Simulation summary

## WF<sub>3</sub> (C2/m), +1.6% biaxial strain in the (001) plane
r²SCAN+rVV10 results
lowest zone-center optical phonon frequency (negative if imaginary): 182.4 cm-1

## ScAuO2 (R-3m), +2% biaxial strain in the (0001) plane
r2SCAN results
V/N: 14.3 Å³/atom

## Cs3K2AuSb2 (R-3m)
PBEsol results
V/N: 39.6 Å³/atom

## AgRu<sub>5</sub>MoW (Amm2)
PBEsol results
Debye characteristic temperature from elastic data: 473.0 K

## Pd<sub>2</sub>W (Immm), +3% biaxial strain in the (001) plane, other dimensions held
EAM (force field) results
remark: without LO-TO splitting
ω<sub>max</sub>(Γ): 157 cm-1

## CoRuW<sub>6</sub> (Pm-3)
PBEsol results
enthalpy of formation: 0.12 eV per atom

## Cu<sub>4</sub>BaAs<sub>2</sub> (Cmmm), at 15 GPa
r²SCAN+SOC results
electronic DOS in a window of about ±0.2 eV centered on the Fermi energy: 0.338 states/eV per atom

## TlRuSr<sub>2</sub>O<sub>6</sub> (Fm-3m)
WC results
remark: not the ground state
total magnetic moment per atom: 0.30 μ_B/atom